* AlAs2Ga2Sb(11-20) [No. 156], 10.4 Å thick film: rSCAN valence band maximum below the vacuum level 5.15 eV
* baddeleyite-type NOTa(001), 10.3 Å thick film: PBE0@PBE valence band maximum below the vacuum level 8.04 eV
* CGe3(11-20) [No. 156], 7.1 Å thick film: r2SCAN valence band maximum below the vacuum level 4.51 eV
* In2GaAs3 [Cc], (010) surface, 19.0 Å film: vdW-DF-C09 valence band maximum below the vacuum level 4.88 eV
* hafnium titanium oxide HfTiO4 [No. 119], (100) surface, 3.9 Å thick film: HSE06 valence band maximum below the vacuum level 8.32 eV
* orthorhombic perovskite O3SrZr(100) [No. 62], 11.6 Å thick film: r2SCAN valence band maximum below the vacuum level 6.13 eV
* CuPt-ordered As2GaIn(11-20), 4.2 Å thick film: MS2 valence band maximum below the vacuum level 5.35 eV
* zinc-blende CSn(110), 7.2 Å thick hydrogen-passivated film: PBE valence band maximum below the vacuum level 4.62 eV